Computed values

When MgCdCl₄ in C2/m, no. 12 is calculated with PBE+D3(BJ), the bulk modulus is 23 GPa. We ran PBEsol on Hf₂SnGeSi₂N₈ in Pm, no. 6 and found that its volume is 13.6 Å³/atom. When anhydrite (CaSO₄) is calculated with HSEsol, the computed widest gap near the Fermi level is 7.970 eV and the computed gap between filled and empty levels is 7.970 eV. We ran PBE on a V_O⁰ center (site 1 of 3) in BaCuB₂O₅ in C2, no. 5 (simulation box of 27 atoms) and found that its net spin moment of the cell is 2.999 μB and its largest spin moment on one atom is 0.574 μB. We ran r2SCAN on rock-salt NaBr(110) surface (12.5 Å slab) and found that its ionization potential is 6.26 eV. We ran PBE on Sb₃In₂ in P-3m1, no. 164 and found that its formation energy is 0.06 eV/atom. When the (110) surface of rock-salt CaTe in Fm-3m (20.0 Å film) is calculated with r2SCAN, the computed smallest direct gap is 1.659 eV. When a V_Mg⁰ center (site 2 of 2) in Mg₂ZrTiS₆ in R3, no. 146 (40-site supercell, all Δμ = 0 relative to the elemental phases) is calculated with PET-MAD-S 1.6+D3(BJ) (machine-learned potential), the formation energy is 5.13 eV. We ran PET-MAD-S 1.6 (machine-learned potential) on beta-Si₃N₄(0001) surface (4.4 Å slab) and found that its surface energy is 3.12 J/m2. As measured, Si3N4 (phase not stated) has a mean surface energy of 1.8 J/m² (powder, clean, not oxidised). We ran AM05 on a Sb_Si center (site 3 of 3) in TaSiC₂ in P3m1, no. 156 (substituted fraction x = 1/9) and found that its density of states within about 0.4 eV of the Fermi level is 0.353 states/eV per atom. When the (100) surface of Ga3AsSb2 in Imm2 (4.3 Å film) is calculated with LDA, the electron affinity is 3.95 eV. When HfO₂(100) surface in P4₂/nmc, no. 137 (10.8 Å slab) is calculated with LDA (remark: doubtful: the cells may differ in a second way, such as a distortion that only some of them made, so their differences needn't come from the stated change), the electron affinity is 2.29 eV. Experiment gives HfO2 (phase not stated) an electron affinity of 2.7 eV. We ran rev-vdW-DF2 on a sheet of PbSe in Cmcm (2 layers) and found that its cleavage energy is 0.45 J/m2. We ran PBE+D4 on Li₃PS₄ in I-42m, no. 121 and found that its volume is 19.0 Å³/atom. We ran r2SCAN on a V_Se⁰ center (site 1 of 2) in Cd₂SSe in R3m, no. 160 (32-site supercell, all Δμ = 0 relative to the elemental phases) and found that its formation energy is 2.99 eV. When TaNbC in P3m1, no. 156 is calculated with PBE, the density of states within about 0.2 eV of the Fermi level is 0.286 states/eV per atom.